[rev-vdW-DF2//r2SCAN+rVV10] (110) surface of germanium with one H atop every top-layer Ge atom, etch step (*Ge)(*GeH)GeCl2 + Cl2(g) → (*GeH)GeCl3 + *GeCl (Cl2 breaking the Ge-Ge back bond; once the site has reacted with 1 HCl), lateral cell area of 1.36 nm² (remark: not checked against measurements): product energy with respect to the separated reactants = -3.28 eV
[HSE06] ScAl7N8 in Cm, Bi on Al's site, an ordered alloy, on the 2a site with 4 N neighbours at a mean 1.91 Å: distance between Bi and its nearest neighbor N in the -1 charge state = 2.28 Å, Δr(Bi) from the lattice site, q = -1 = 0.23 Å, distance between Bi and its nearest neighbor N in the -2 charge state = 2.32 Å, Δr(Bi) from the lattice site, q = -2 = 0.37 Å
[r2SCAN molecular dynamics] pristine Si(100) in the p(2×2) buckled-dimer reconstruction after an uptake of 0.8 HCl nm⁻², recoil ejection of H from the surface, H atom 0.49 Å below the topmost atom, with 1 H-Si bond to the surface, 3.683 eV recoil along the outward surface normal, 1.18 nm² cell, 0 K, single trajectory: atomic-sphere magnetic moment of the H at t = 2.14 fs = 0.00 Bohr magnetons, atomic-sphere magnetic moment of the H at t = 4.97 fs = 0.00 Bohr magnetons, atomic-sphere magnetic moment of the H at t = 9.22 fs = 0.32 Bohr magnetons, atomic-sphere magnetic moment of the H at t = 15.28 fs = 0.36 Bohr magnetons
[rev-vdW-DF2 with HSE06 band edges] 2H-tungsten disulfide in P6₃/mmc, cerium substitutional on tungsten (CeW), using elemental reference phases for the atomic chemical potentials (remark: not checked against measurements): preferred defect charge q with the electron chemical potential at mid-gap = -2 e
[r2SCAN+rVV10] NH₂/NH-terminated a-Si₃N₄ (4.3 NH₂ nm⁻², 4.3 NH nm⁻²), etch step (*N)2SiF2 + HF(g) + H2O(g) → (*N)SiF3 + *NH + H2O(g) (HF breaking the Si-N back bond, with H2O as the proton's relay; once the site has reacted with 1 HF; the site also has a dative bond to *NH), at the Si that starts bonded to F at 1.64, F at 1.68, N at 1.86, N at 1.96 and N at 1.96 Å, whose 1.86 Å bond breaks, 1.16 nm² cell (remark: one patch of a glass that a learned potential made; one site of one small amorphous model; the surface is metastable, as it has a lower form): E_HOMO (slab, before reaction, vs. vacuum) = -5.22 eV, position of the slab's lowest empty level prior to reaction, with the vacuum level set to zero = -1.50 eV
[r2SCAN-D4//ωB97X-D3(BJ)] reactant complex of the gas-phase abstraction Ni(dmap)2 + CH3 → Ni(CH3N(CH3)CH2CH(CH2)O)(dmap) + CH4, doublet; dmap: 1-dimethylamino-2-propoxide (remark: not checked against measurements): enthalpy change from the free reactants at 298 K = -9.3 kJ/mol
[PW6B95-D3(BJ)//ωB97X-D3(BJ)] gas-phase reaction CoCp2 + SiF(OSiH3)3 → CoCpF + Si(OSiH3)3(cyclo[CHCHCHCHCH]), second reactant: a molecular model of a fluoride; surface modeled: silica (remark: not checked against measurements; the saddle lies below the separated products; spin-contaminated): activation enthalpy at 298 K relative to the separated reactants on the doublet surface = 157.4 kJ/mol
[r2SCAN] orthorhombic titanium monosilicide (TiSi) in Pnma, one excess Ti atom, Si-site kick-out, with the displaced Si kept in the cell (remark: it's magnetic in only some functionals): defect relaxation volume (192-site supercell) = 25.4 Å³, separation between the defect atom and its nearest Si neighbour = 2.35 Å, Bader charge on the Ti point-defect atom = 0.80 e, local magnetic moment of the Ti defect atom, positive when parallel to the cell's total moment = 0.46 Bohr magnetons
[r2SCAN ΔSCF on r2SCAN+rVV10 geometries] amorphous Ta₂O₅ bearing 4.7 OH groups per square nanometer, surface Ta atom (bonded to 5 O, and to N of the adsorbate; 3.7 Å below the adsorbate-free surface's top heavy atom) beside the adsorbed product of the step O-Ti(NMe2)3* + H2O → O-Ti(NMe2)2(OH)* + HNMe2 (earlier: Ti(NMe2)4 binds at O-H and loses NMe2 as HNMe2), coverage 0.79 × 10¹⁴ cm⁻² (remark: its lab check passed, but had no case like this; one small patch, and a learned potential made the glass; the surface is metastable, as it has a lower form; its calibration, in a metal, may not carry over; the product may have lower forms; less sure for a transition metal in a compound): binding energy E_b of the tantalum 4f7/2 level with respect to the vacuum level of the surface without adsorbates (calibrated to one measured line) = 30.73 eV
[r2SCAN+rVV10 on r2SCAN geometries] Sn_i in amorphous La₂O₃, averaged over the lowest-energy site in each cell (remark: not checked against measurements; a learned potential made the glass): ε(4+/2+) − E_v = 1.32 eV, ε(2+/0) − E_v = 2.90 eV
[PBEsol on r2SCAN geometries] hexagonal titanium diboride (TiB₂) in P6/mmm, vacancy-mediated migration of gold, substitutional on the Ti site, paired with V_Ti (remark: not checked against measurements; may not be converged with the cell's size): impurity–vacancy binding energy (positive if attractive) = 0.48 eV
[r2SCAN] interstitial H in amorphous In-Sn oxide (In:Sn = 5:1), charge -1, with H bonded to In at 1.80 Å, In at 1.96 Å, and 2.63 Å from the nearest O (remark: a learned potential made the glass; this method's wavenumbers just missed their lab check): highest harmonic vibrational frequency of H = 1538 1/cm, Bader atomic charge of H = -0.39 e
[HSE06-D3(BJ)//r2SCAN+rVV10] otherwise H-covered 3C-SiC(001)-2×1, reaction CH3* + H* → CH4(g) (recombinative desorption) at the two atoms of one dimer (Si-CH3 and Si-H), 1.52 nm² slab cell (remark: not checked against measurements; other bonds change too): ΔE_rxn (separated products) = 2.96 eV, E_rxn, adsorbed final state, no desorption = 2.73 eV, desorption energy of the gaseous product = 0.23 eV
[LAK on r2SCAN geometries] In-Ga-Zn oxide (amorphous, 2:3:1 metal atomic ratio), O atom (bonded to 2 Ga and 1 Zn; 3.51 Å from the defect) at an O vacancy (charge +2; the missing O was bonded to 1 In, 1 Ga and 1 Zn; nearest metals Zn at 1.7 Å, Ga at 1.9 Å, In at 2.3 Å, Ga at 3.5 Å and Ga at 3.8 Å) (remark: such values missed their lab check; a learned potential made the glass): electric quadrupole coupling constant C_Q of the O-17 nucleus = 5.79 MHz
[r2SCAN] F transport along the (11-21)/[1-100] symmetric tilt grain boundary in hexagonal close-packed Ru (remark: this method missed its lab check): ΔE_seg (reference: most stable solute site in bulk Ru, negative = segregation favored) = -1.14 eV
[r2SCAN] In-Ga-Zn oxide (amorphous, 1:4:1 metal atomic ratio), Zn atom (bonded to 4 O; 2.42 Å from the defect) at an O vacancy holding two H (charge 0; as two H on metals; the missing O was bonded to 2 Ga and 1 Zn; nearest metals Ga at 1.8 Å, Ga at 2.4 Å, Zn at 2.6 Å, Ga at 3.0 Å and Ga at 3.6 Å) (remark: not checked against measurements; a learned potential made the glass; includes a lasting rearrangement of the glass; with the core hole its sign may differ): Zn 1s BE shift (initial state only) vs. mean Zn BE of the defect-free film = 0.54 eV, initial-state Zn 1s core-level shift (CLS) from the same atom's binding energy in the pristine structure = 0.52 eV